silylated a-SiO2 (OSiMe3: 2.1 nm⁻², OH: 2.1 nm⁻²), etch step (*O)3Si(OSi(CH3)3) + HF(g) + HF(g) → (*O)2SiF(OSi(CH3)3) + *OH + HF(g) (HF breaking the Si-O back bond, with a second HF as the proton's relay), at the Si atom initially coordinated to four O atoms at 1.60, 1.60, 1.66 and 1.66 Å, breaking the 1.66 Å bond, 1.45 nm² supercell by r²SCAN+rVV10 (remark: not checked against measurements; a better way to the gas may need less; one patch of a glass that a learned potential made; one site of one small amorphous model; the reference surface relaxed to a lower form) -> E_des of the gaseous product 0.57 eV